1. cubic YRh3C (yttrium rhodium carbide) (Pm-3m, No. 221): DFT-r2SCAN net spin moment 0.00 μB/atom
2. hexagonal TlVMo3S8 (thallium vanadium molybdenum sulfide) (P-6m2, No. 187): r2SCAN+rVV10 net spin moment 0.00 μB/atom
3. rhombohedral BaCO3 (R3m, No. 160): r2SCAN0 net spin moment 0.00 μB/atom
4. orthorhombic SrSm2BeO5 (strontium samarium beryllium oxide) (Pmc2_1, No. 26): DFT-HSE06 (remark: 4f moments left out) net spin moment 0.00 μB/atom